Crystal & Case & Functional & Remark & Result \\
\hline
unfunctionalized MgO(100) & ordered monolayer of the thiol C12H26S (R-SH → RS* + H*, R = dodecyl, H* on a surface anion), 3.79 molecules per nm², 1 per cell & BEEF-vdW on rev-vdW-DF2 geometries & not checked against measurements; protons moved, so the layer isn't quite the equation's product & reaction energy per molecule (from the uncoated surface and the gas, negative if favourable) -1.10 eV \\
pristine Pt(111) & ordered monolayer of the carboxylic acid C7H5F9O2 (R-COOH → RCOO* + ½ H2, R = 1H,1H,2H,2H-perfluorohexyl), 3.75 molecules per nm², 1 per cell & optB88-vdW on rev-vdW-DF2 geometries & not checked against measurements & reaction energy per molecule (from the uncoated surface and the gas, negative if favourable) -0.97 eV \\
bare θ-TaN(0001), ending in Ta & ordered monolayer of the carboxylic acid C9H18O2 (R-COOH → RCOO* + ½ H2, R = octyl), 5.38 molecules per nm², 2 per cell & optB88-vdW on rev-vdW-DF2 geometries & not checked against measurements; the uncoated surface has a lower, rebuilt form; a carboxylate has bent over, and binds through its carbon too & reaction energy per molecule (from the uncoated surface and the gas, negative if favourable) -3.73 eV \\
bare NiAl(110) & ordered monolayer of the thiol C12H23F3S (R-SH → RS* + ½ H2, R = 12,12,12-trifluorododecyl), 4.33 molecules per nm², 1 per cell & BEEF-vdW on rev-vdW-DF2 geometries & not checked against measurements & reaction energy per molecule (from the uncoated surface and the gas, negative if favourable) -1.65 eV; work function of the uncoated surface 4.93 eV \\